Simulation summary

[DFT-r2SCAN] hexagonal Y3Zr2Sn3Si (space group P6_3/mcm): formation energy = -0.77 eV per atom
[DFT-r2SCAN] hexagonal Nb3Se4 (space group P6_3/m): formation energy = -1.03 eV per atom